Q: What does r2SCAN-D4//ωB97X-D3(BJ) give for the gas-phase dissociation TeMe(SiH3) → Te(SiH3) + CH3 (remark: not checked against measurements)?
A: The D_0 is 2.01 eV.

Q: What does TASK give for an O vacancy with added Cl near the interface of amorphous HfO2 on amorphous In2O3 (1.0 Å into the amorphous HfO2 from interface 1) (remark: one site in one model; shallow levels aren't counted; includes a wider rearrangement of the stack)?
A: The q(EF = E_VBM), a-In₂O₃ is 3 e and the thermodynamically stable charge state for EF at the a-In₂O₃ CBM is 1 e.

Q: What does r2SCAN meta-GGA give for a Ga atom (bonded to 4 O at 1.83 to 1.90 Å) in amorphous indium gallium oxide with an atomic In:Ga ratio of 2:1 (defect-free, quenched sample 1) (remark: such values missed their lab check; a learned potential made the glass)?
A: The C_Q (e²qQ/h) of ⁷¹Ga is -15.8 MHz and the ηQ is 0.74.

Task: estimate the r2SCAN meta-GGA result for an O atom (bonded to 2 In and 2 Zn; 2.54 Å from the defect) at an O vacancy holding two H (charge 0; as two H on metals; the missing O was bonded to 2 In and 1 Zn; nearest metals Zn at 1.9 Å, In at 2.0 Å, In at 2.1 Å, In at 3.1 Å and In at 3.4 Å) in amorphous indium zinc oxide with an atomic In:Zn ratio of 1:1 (remark: such values missed their lab check; a learned potential made the glass; includes a lasting rearrangement of the glass).
Answer: electric quadrupole coupling constant C_Q of the O-17 nucleus -2.30 MHz and ηQ 0.67

Q: What does HSE06+rVV10 on r2SCAN+rVV10 geometries give for one Ti atom on free-standing graphene with a divacancy whose 4 rim atoms are replaced by N (remark: the same calculation in r2SCAN+rVV10 missed its lab check)?
A: The binding energy at the most stable site, relative to the free atom (positive = bound) is 8.01 eV, the ETS − E_free atom for penetration through the sheet is -7.82 eV, the relative energy of the deepest site (zero: adatom on pristine sheet) is -6.67 eV and the transition-state energy for passing through the sheet, relative to an adatom on the pristine sheet is -6.48 eV.

Q: What does HSE06 on r2SCAN geometries give for a metal with a share of the trapped electrons at an O vacancy (charge 0) in InGaZnO₄ in a low-density amorphous state at 5.24 g/cm³ (remark: such values missed their lab check; a learned potential made the glass; some sites aren't minima in HSE06; some sites include a lasting rearrangement of the glass)?
A: The ⁶⁷Zn nuclear quadrupole coupling constant C_Q (mean absolute value, 15 sites with Zn in that position) is 32.7 MHz, the min abs(C_Q) of ⁶⁷Zn over 15 sites where the atom is Zn is 6.7 MHz, the unsigned ⁶⁷Zn QCC (C_Q), max. over 15 Zn sites is 48.3 MHz, the ⁶⁷Zn NQCC (C_Q) magnitude scatter (1σ, N = 15 Zn sites) is 11.6 MHz, the size of the quadrupole coupling C_Q of ⁶⁷Zn (mean over the 6 sites where it's bonded to 2 O) is 42.5 MHz and the size of the quadrupole coupling C_Q of ⁶⁷Zn (mean over the 8 sites where it's bonded to 3 O) is 25.4 MHz.

Task: estimate the r2SCAN on r2SCAN+rVV10 geometries result for intact adsorbed AlMe3 on bare (001) surface of C54-TiSi₂ (coverage 0.64 per nm²) (remark: the thin slab distorts; the surface is metastable, as it has a lower form; a bond of the surface opens).
Answer: work function with the adsorbate present 3.60 eV

Task: estimate the a collision-limit estimate on ωB97M-V//PBE0-D3(BJ) result for the gas-phase reaction SiH2I2 → SiH2I + I (remark: not checked against measurements).
Answer: upper bound on log10(k∞/s⁻¹) at 200 °C -15.4, upper bound on log10(k∞/s⁻¹) at 300 °C -9.7 and upper bound on log10(k∞/s⁻¹) at 400 °C -5.8